Calculated properties

Formula & Symmetry & Functional & Remark & Average layer-to-layer distance [Å] \\
\hline
VOF3 & P21/c, no. 14 & r²SCAN+D3(BJ) & - & 5.529 \\
WMo4S10 & Cm, no. 8 & r²SCAN+D3(BJ) & - & 6.156 \\
Sc2BiSbTe6 & Pm, no. 6 & HSE06+D3 & - & 10.20 \\
Pt3SSe2Te3 & Cm, no. 8 & r²SCAN+rVV10 & - & 5.115 \\
Hf2SnS5Se & Cm, no. 8 & r²SCAN+D3(BJ) & - & 6.011 \\
Ga6Te4SeS & Cm, no. 8 & r²SCAN+D3(BJ) & - & 7.491 \\
PtNb2Te6 & C2/m, no. 12 & r²SCAN+rVV10 & - & 6.774 \\
Sn2PtS4Se2 & Cm, no. 8 & HSE06+D3 & - & 5.988 \\
B7N4P3 & Cm, no. 8 & HSE06+D3 & - & 3.566 \\
AgCrO3F & C2/m & HSE06+D3 & - & 4.938 \\
AuSb2S2 & P21/m & r²SCAN+rVV10 & - & 8.245 \\
MgMn2Cl6 & C2/m, no. 12 & r²SCAN+rVV10 & not the ground state & 5.822 \\
MnCoO4 & C2/m, no. 12 & r²SCAN+D3(BJ) & - & 4.465 \\
W4SnS10 & Cm, no. 8 & r²SCAN+D3(BJ) & - & 6.122 \\
NbSn3S8 & C2/m & r²SCAN+D3(BJ) & - & 5.862 \\
Ta2Te3 & P21/m & r²SCAN+D3(BJ) & - & 7.064 \\
HfZr3S8 & P2/m, no. 10 & r²SCAN+D3(BJ) & - & 5.852 \\
ZrPt2S6 & C2/m, no. 12 & HSE06+D3 & - & 5.772 \\
As2O3 & C2, no. 5 & HSE06+D3 & - & 4.585 \\
Mo4ReS8Se2 & Cm, no. 8 & r²SCAN+D3(BJ) & - & 6.197 \\
TcCl3 & C2/m, no. 12 & r²SCAN+D3(BJ) & - & 5.975 \\
beta-TeI & - & r²SCAN+D3(BJ) & - & 7.848 \\
TaMo2S3Se3 & Cm, no. 8 & r²SCAN+D3(BJ) & - & 6.236 \\
ScBi2SbTe6 & Pm, no. 6 & HSE06+D3 & - & 10.41 \\